PBEsol on HSE06 geometries gives Mg on Si's site next to N on C's site in 4H-SiC (P63mc) (4H polytype, charge 0, spin 1/2, on the hexagonal site of C and the quasi-cubic site of Si, about C1 symmetry) a total spin-up minus spin-down population of the C atoms of 0.88 electrons, a total spin-up minus spin-down population of the Mg atoms of 0.04 electrons, a total spin-up minus spin-down population of the N atoms of 0.01 electrons and a total spin-up minus spin-down population of the Si atoms of 0.07 electrons. HSE06 gives C at an interstitial site (C_i) in monoclinic gallium sesquioxide (charge state +1, total spin 1/2, approximate point group C1) (remark: this charge is never the stable one) a total spin-up minus spin-down population of the C atoms of 0.66 electrons, a total spin-up minus spin-down population of the Ga atoms of 0.09 electrons and a total spin-up minus spin-down population of the O atoms of 0.25 electrons. HSE06 gives a Sn–N defect pair (Sn_C–N_C) in diamond (carbon) (q = 0, S = 1/2, approximate Cs symmetry) a total spin-up minus spin-down population of the C atoms of 0.80 electrons, a total spin-up minus spin-down population of the N atoms of 0.19 electrons and a total spin-up minus spin-down population of the Sn atoms of 0.01 electrons. r²SCAN on HSE06 geometries gives C on Si's site next to Ge on Si's site in beta-Si3N4 (P63/m) (charge -1, spin 1/2, about C1 symmetry) a total spin-up minus spin-down population of the C atoms of 0.62 electrons, a total spin-up minus spin-down population of the Ge atoms of 0.05 electrons, a total spin-up minus spin-down population of the N atoms of 0.20 electrons and a total spin-up minus spin-down population of the Si atoms of 0.13 electrons. DD-PBE0 on HSE06 geometries predicts that C on O's site next to Ti on In's site in bixbyite In2O3 (Ia-3) (charge +2, spin 1/2, on the In site with 6 O at a mean 2.19 Å, about C1 symmetry) has a total spin-up minus spin-down population of the C atoms of 0.57 electrons, a total spin-up minus spin-down population of the In atoms of 0.10 electrons, a total spin-up minus spin-down population of the O atoms of 0.32 electrons and a total spin-up minus spin-down population of the Ti atoms of 0.01 electrons. r²SCAN on HSE06 geometries gives a S–C defect pair (S_Ge–C_Ge) in germanium (Ge) (experimental lattice constants, +1 charge state, S = 1/2, approximate C_3v symmetry) a total spin-up minus spin-down population of the C atoms of 0.66 electrons, a total spin-up minus spin-down population of the Ge atoms of 0.32 electrons and a total spin-up minus spin-down population of the S atoms of 0.02 electrons. PBEsol on HSE06 geometries predicts that a Si–C defect pair (Si_Hf–C_O) in hafnium zirconate (HfZrO4) (Pc) (ferroelectric orthorhombic phase with alternating (001) planes of Hf and Zr, q = -1, S = 1/2, at the O site neighboring 2 Hf and 2 Zr at 2.19 Å on average, near-C1 symmetry) (remark: this charge is never the stable one) has a total spin-up minus spin-down population of the C atoms of 0.65 electrons, a total spin-up minus spin-down population of the Hf atoms of 0.04 electrons, a total spin-up minus spin-down population of the O atoms of 0.22 electrons, a total spin-up minus spin-down population of the Si atoms of 0.00 electrons and a total spin-up minus spin-down population of the Zr atoms of 0.09 electrons. PBEsol on HSE06 geometries predicts that a Si–C defect pair (Si_Hf–C_O) in polar orthorhombic hafnium(IV) oxide (Pca2_1) (q = -1, S = 1/2, 4-fold coordinated O site with a mean Hf–O distance of 2.18 Å, approximate C1 symmetry) (remark: this charge is never the stable one; the electron may be partly the host's own) has a total spin-up minus spin-down population of the C atoms of 0.65 electrons, a total spin-up minus spin-down population of the Hf atoms of 0.12 electrons, a total spin-up minus spin-down population of the O atoms of 0.23 electrons and a total spin-up minus spin-down population of the Si atoms of 0.00 electrons.